Computed values

Within HSE06 + Boltzmann transport with a constant mean free path, Ga4YLi (space group P-6m2) (r2SCAN structure) (remark: the same calculation in r2SCAN missed its lab check; the mean Hall coefficient's sign depends on the scattering that is assumed) is found to have a weak-field ordinary Hall coefficient at 295 K with the magnetic field along the a axis of -44.3 ×10⁻¹⁰ m³/C, a 295 K low-field ordinary Hall coefficient (B along c, electrons negative, holes positive) of 7.91 ×10⁻¹⁰ m³/C and a directionally averaged low-field Hall coefficient R_0 at T = 295 K of -26.9 ×10⁻¹⁰ m³/C.